Calculated properties

Q: What does r²SCAN+rVV10 give for glassy Zn–Si–O (35.7 at.% Zn, 9.5 at.% Si and 54.8 at.% O) (remark: a learned potential made the glass)?
A: The volumetric mass density is 4.714 g/cc, the Young's modulus (Y) is 83.0 GPa, the average cation CN is 4.13, the mean bond length is 1.914 Å and the formation energy is -1.95 eV atom⁻¹.

Task: estimate the r²SCAN+rVV10 result for amorphous Si51B42Li7 oxide (remark: a learned potential made the glass).
Answer: volumetric mass density 2.088 g/cc, Young's modulus (Y) 46.6 GPa, average cation CN 3.58, mean bond length 1.557 Å and formation energy -2.77 eV atom⁻¹

Task: estimate the r²SCAN+rVV10 result for glassy Si–Zr–O–N (27.4 at.% Si, 8.6 at.% Zr, 48 at.% O and 16 at.% N) (remark: a learned potential made the glass).
Answer: volumetric mass density 3.172 g/cc, Young's modulus (Y) 104 GPa, average cation CN 4.35, mean bond length 1.793 Å and formation energy -2.56 eV atom⁻¹

Q: What does r2SCAN meta-GGA give for amorphous Fe70Co15B10Si5 (remark: a learned potential made the glass)?
A: The volumetric mass density is 7.487 g/cc, the mean coordination number ⟨r⟩ is 12.3, the mean bond length is 2.517 Å and the formation energy is 0.0269 eV atom⁻¹.

Q: What does r²SCAN+rVV10 give for glassy Si–Y–Al–O–N (21.8 at.% Si, 13.9 at.% Y, 1.9 at.% Al, 53.1 at.% O and 9.4 at.% N) (remark: a learned potential made the glass)?
A: The volumetric mass density is 3.623 g/cc, the Young's modulus (Y) is 102 GPa, the average cation CN is 4.90, the mean bond length is 1.985 Å and the formation energy is -3.02 eV atom⁻¹.

Task: estimate the r2SCAN meta-GGA result for amorphous Ca70Mg30 (remark: a learned potential made the glass).
Answer: volumetric mass density 1.593 g/cc, mean coordination number ⟨r⟩ 12.3, mean bond length 3.726 Å and formation energy 0.0233 eV atom⁻¹

Task: estimate the r²SCAN+rVV10 result for glassy InGeSe (atomic ratio In:Ge:Se = 9:48:43) (remark: a learned potential made the glass).
Answer: volumetric mass density 5.112 g/cc, Young's modulus (Y) 40.4 GPa, mean coordination number ⟨r⟩ 3.29, mean bond length 2.534 Å and formation energy -0.148 eV atom⁻¹

Task: estimate the r²SCAN+rVV10 result for glassy AsSbSe (atomic ratio As:Sb:Se = 7:33:60) (remark: a learned potential made the glass).
Answer: volumetric mass density 5.066 g/cc, Young's modulus (Y) 19.0 GPa, mean coordination number ⟨r⟩ 2.55, mean bond length 2.609 Å and formation energy -0.159 eV atom⁻¹

Q: What does r²SCAN+rVV10 give for glassy Ta–Bi–La–O (16.9 at.% Ta, 12 at.% Bi, 4.3 at.% La and 66.8 at.% O) (remark: a learned potential made the glass)?
A: The volumetric mass density is 7.971 g/cc, the Young's modulus (Y) is 67.4 GPa, the average cation CN is 5.95, the mean bond length is 2.191 Å and the formation energy is -2.66 eV atom⁻¹.

Q: What does r²SCAN+rVV10 give for amorphous Hf80La20 oxide (remark: a learned potential made the glass)?
A: The volumetric mass density is 8.653 g/cc, the Young's modulus (Y) is 136 GPa, the average cation CN is 6.55, the mean bond length is 2.200 Å and the formation energy is -3.75 eV atom⁻¹.

Q: What does r²SCAN+rVV10 give for amorphous Zn45Si30W14In11 oxide (remark: a learned potential made the glass)?
A: The volumetric mass density is 4.904 g/cc, the Young's modulus (Y) is 73.8 GPa, the average cation CN is 4.43, the mean bond length is 1.887 Å and the formation energy is -2.22 eV atom⁻¹.

Q: What does r²SCAN+rVV10 give for glassy Si–B–Ti–O (24.7 at.% Si, 8.3 at.% B, 1.7 at.% Ti and 65.3 at.% O) (remark: a learned potential made the glass)?
A: The volumetric mass density is 2.114 g/cc, the Young's modulus (Y) is 51.8 GPa, the average cation CN is 3.78, the mean bond length is 1.582 Å and the formation energy is -2.87 eV atom⁻¹.

Q: What does a learned potential give for a-Si<sub>20</sub>Sb<sub>24</sub>S<sub>56</sub> (at.%)?
A: The volumetric mass density is 2.839 g/cc, the number density is 32.39 atoms/nm³ and the average coordination is 2.68.

Q: What does r²SCAN+rVV10 give for glassy GeTeSe (atomic ratio Ge:Te:Se = 24:44:32) (remark: a learned potential made the glass)?
A: The volumetric mass density is 4.914 g/cc, the Young's modulus (Y) is 17.8 GPa, the mean coordination number ⟨r⟩ is 2.55, the mean bond length is 2.551 Å and the formation energy is -0.0485 eV atom⁻¹.

Task: estimate the r²SCAN+rVV10 result for glassy Bi–Ti–Nb–O (18 at.% Bi, 15.4 at.% Ti, 2.5 at.% Nb and 64.1 at.% O) (remark: a learned potential made the glass).
Answer: volumetric mass density 6.729 g/cc, Young's modulus (Y) 78.6 GPa, average cation CN 5.59, mean bond length 2.135 Å and formation energy -2.40 eV atom⁻¹

Task: estimate the r²SCAN+rVV10 result for glassy GeTeS (atomic ratio Ge:Te:S = 15:51:34) (remark: a learned potential made the glass).
Answer: volumetric mass density 4.483 g/cc, Young's modulus (Y) 18.5 GPa, mean coordination number ⟨r⟩ 2.40, mean bond length 2.507 Å and formation energy -0.0551 eV atom⁻¹

Task: estimate the r²SCAN+rVV10 result for amorphous Si50K30P11Na9 oxide (remark: a learned potential made the glass).
Answer: volumetric mass density 2.391 g/cc, Young's modulus (Y) 37.7 GPa, average cation CN 4.93, mean bond length 2.188 Å and formation energy -2.72 eV atom⁻¹

Task: estimate the r2SCAN meta-GGA result for Co<sub>48</sub>Fe<sub>24</sub>Ta<sub>10</sub>B<sub>18</sub> amorphous alloy (at.%) (remark: a learned potential made the glass).
Answer: volumetric mass density 9.501 g/cc, mean bond length 2.486 Å and formation energy -0.0123 eV atom⁻¹

Task: estimate the r²SCAN+rVV10 result for glassy Si–P–K–O (18.8 at.% Si, 10.3 at.% P, 5.1 at.% K and 65.8 at.% O) (remark: a learned potential made the glass).
Answer: volumetric mass density 2.275 g/cc, Young's modulus (Y) 44.1 GPa, average cation CN 4.39, mean bond length 1.859 Å and formation energy -2.70 eV atom⁻¹

Q: What does r2SCAN meta-GGA give for melt-quenched amorphous WCo (atomic ratio W:Co = 63:37) (remark: a learned potential made the glass)?
A: The volumetric mass density is 16.18 g/cc, the mean coordination number ⟨r⟩ is 12.6, the mean bond length is 2.734 Å and the formation energy is 0.331 eV atom⁻¹.

Task: estimate the r²SCAN+rVV10 result for glassy AsSbTeSe (atomic ratio As:Sb:Te:Se = 6:20:30:44) (remark: a learned potential made the glass).
Answer: volumetric mass density 5.273 g/cc, Young's modulus (Y) 19.2 GPa, mean bond length 2.655 Å and formation energy -0.0424 eV atom⁻¹

Q: What does a learned potential give for glassy Al–La–Ta–O (12.9 at.% Al, 12.9 at.% La, 10.1 at.% Ta and 64 at.% O)?
A: The volumetric mass density is 5.900 g/cc, the number density is 71.12 atoms/nm³ and the average cation coordination is 5.862.

Task: estimate the r2SCAN meta-GGA result for amorphous Zr51La20Ta19Cu10 (remark: a learned potential made the glass).
Answer: volumetric mass density 7.997 g/cc, mean coordination number ⟨r⟩ 12.1, mean bond length 3.221 Å and formation energy 0.174 eV atom⁻¹

Q: What does r²SCAN+rVV10 give for glassy Pb–Te–O (20 at.% Pb, 20 at.% Te and 60 at.% O) (remark: a learned potential made the glass)?
A: The volumetric mass density is 6.997 g/cc, the Young's modulus (Y) is 32.5 GPa, the average cation CN is 4.50, the mean bond length is 2.261 Å and the formation energy is -1.22 eV atom⁻¹.

Task: estimate the r²SCAN+rVV10 result for amorphous Ta52Bi48 oxide (remark: a learned potential made the glass).
Answer: volumetric mass density 8.232 g/cc, Young's modulus (Y) 66.3 GPa, average cation CN 5.60, mean bond length 2.132 Å and formation energy -2.38 eV atom⁻¹

Task: estimate the r²SCAN+rVV10 result for glassy Ti–Bi–O (28.2 at.% Ti, 6.2 at.% Bi and 65.6 at.% O) (remark: a learned potential made the glass).
Answer: volumetric mass density 4.970 g/cc, Young's modulus (Y) 116 GPa, average cation CN 5.73, mean bond length 2.021 Å and formation energy -3.01 eV atom⁻¹

Q: What does r²SCAN+rVV10 give for amorphous Ge28As6Se46Te20 (remark: a learned potential made the glass)?
A: The volumetric mass density is 4.607 g/cc, the Young's modulus (Y) is 19.4 GPa, the mean coordination number ⟨r⟩ is 2.62, the mean bond length is 2.464 Å and the formation energy is -0.108 eV atom⁻¹.

Task: estimate the r²SCAN+rVV10 result for glassy Si–B–Al–Zr–O (20 at.% Si, 6.7 at.% B, 4.2 at.% Al, 4.2 at.% Zr and 64.9 at.% O) (remark: a learned potential made the glass).
Answer: volumetric mass density 2.599 g/cc, Young's modulus (Y) 64.7 GPa, average cation CN 3.99, mean bond length 1.670 Å and formation energy -2.97 eV atom⁻¹

Task: estimate the a learned potential result for glassy Si–Mg–O (28.3 at.% Si, 7.5 at.% Mg and 64.2 at.% O).
Answer: volumetric mass density 2.325 g/cc, number density 69.84 atoms/nm³ and average cation coordination 4.115

Q: What does a learned potential give for amorphous Si20Ge7S73?
A: The volumetric mass density is 1.775 g/cc, the number density is 31.34 atoms/nm³ and the average coordination is 2.555.

Task: estimate the r²SCAN+rVV10 result for glassy GeSbSe (atomic ratio Ge:Sb:Se = 15:51:34) (remark: a learned potential made the glass).
Answer: volumetric mass density 5.507 g/cc, Young's modulus (Y) 27.6 GPa, mean coordination number ⟨r⟩ 2.90, mean bond length 2.701 Å and formation energy -0.0245 eV atom⁻¹

Q: What does r2SCAN meta-GGA give for amorphous Ca67Zr20Mg13 (remark: a learned potential made the glass)?
A: The volumetric mass density is 2.192 g/cc, the mean coordination number ⟨r⟩ is 12.2, the mean bond length is 3.701 Å and the formation energy is 0.133 eV atom⁻¹.